Calculated properties

| Compound | Symmetry | System | Method | Result |
|---|---|---|---|---|
| TiTa | No. 164 | - | SCAN | density of states within about 0.2 eV of the Fermi energy 1.294 states/eV per atom; Fermi velocity averaged over the Fermi surface 3.135 10⁵ m/s |
| PdNi2 | Immm | +2% biaxial strain in the (010) plane | DFT (PBEsol) | density of states within about 0.2 eV of the Fermi energy 1.651 states/eV per atom; spin polarization around the Fermi energy -80.70 %; maximum local spin moment 0.708 μB; E_strain 5.039 meV atom⁻¹; mean in-plane stress σ∥ (positive = tensile) 3.148 GPa |